First-principles data

Q: What does r2SCAN+U give for quadruple perovskite Fe₄Cu₃YO₁₂ in Im-3, No. 204?
A: The η of the EFG at Fe is 0.00, the O-site V_zz is 8.13 ×10²¹ V/m², the η of the EFG at O is 0.97, the magnitude of the O quadrupole coupling constant is 5.03 MHz and the maximum oxygen nuclear quadrupole resonance (NQR) frequency is 1.34 MHz.